{"formula": "gaseous WCl5(thf)⁺", "case": "singlet, cation of: pentachloro(tetrahydrofuran)tungsten", "xc": "ωB97X-D3(BJ)", "shortest W–Cl bond length (central atom to ligand) [Å]": 2.192, "maximum W–Cl distance (central atom to ligand) [Å]": 2.252, "W–O distance [Å]": 2.146, "smallest Cl–W–Cl bond angle [degrees]": 89, "∠(Cl–W–Cl)_max [degrees]": 169, "smallest angle between W–Cl and W–O bonds at the same W atom [degrees]": 84}